According to r2SCAN+rVV10, monoclinic AgVTe4 in C2/m has a resistivity × MFP, worst axis of 178 ×10⁻¹⁶ Ω m². According to DFT-r2SCAN, tetragonal ScTiCu4GaAl in P4/mmm has a resistivity × MFP, worst axis of 17.5 ×10⁻¹⁶ Ω m². According to DFT-r2SCAN, tetragonal Pd15AuSn4 in P4/mmm has a resistivity × MFP, worst axis of 29.2 ×10⁻¹⁶ Ω m². At the DFT-r2SCAN level, tetragonal Ni3Pt4Sb in I4/mmm shows a resistivity × MFP, worst axis of 13.5 ×10⁻¹⁶ Ω m² and a transport spin polarization of 77 %. At the r2SCAN+U+rVV10 level, trigonal NaTl3Mn2Br9 in P-3m1 shows a resistivity × MFP, worst axis of 358 ×10⁻¹⁶ Ω m² and a transport spin polarization of 100 %. At the r2SCAN+rVV10 level, orthorhombic LaZrBi3 in Pbcm shows a resistivity × MFP, worst axis of 164 ×10⁻¹⁶ Ω m². At the DFT-r2SCAN level, monoclinic Fe4ZnGe in C2/m shows a resistivity × MFP, worst axis of 14.6 ×10⁻¹⁶ Ω m² and a transport spin polarization of 68 %. At the DFT-r2SCAN level, tetragonal Zr3Ru2Zn in P4/mmm shows a resistivity × MFP, worst axis of 37.1 ×10⁻¹⁶ Ω m². According to r2SCAN+rVV10, Y8Sn3BiTe4 in R-3m has a resistivity × MFP, worst axis of 46.7 ×10⁻¹⁶ Ω m². According to DFT-r2SCAN, tetragonal BaMg6Si2 in P4/mmm has a resistivity × MFP, worst axis of 22.9 ×10⁻¹⁶ Ω m². At the DFT-r2SCAN level, Nb4VGe3 in I4/mcm shows a resistivity × MFP, worst axis of 36.2 ×10⁻¹⁶ Ω m². According to DFT-r2SCAN, monoclinic Sc4Co4Ga in C2/m has a resistivity × MFP, worst axis of 38.6 ×10⁻¹⁶ Ω m². At the r2SCAN+rVV10 level, monoclinic Zr3PTe3 in P2_1/m shows a resistivity × MFP, worst axis of 104 ×10⁻¹⁶ Ω m². At the r2SCAN+rVV10 level, NbTe4 in P4/mcc shows a resistivity × MFP, worst axis of 77.2 ×10⁻¹⁶ Ω m². At the DFT-r2SCAN level, YZr2P3 in Immm shows a resistivity × MFP, worst axis of 17.6 ×10⁻¹⁶ Ω m². According to DFT-r2SCAN, orthorhombic Sr2Rh2CuGe3 in Amm2 has a resistivity × MFP, worst axis of 23.8 ×10⁻¹⁶ Ω m².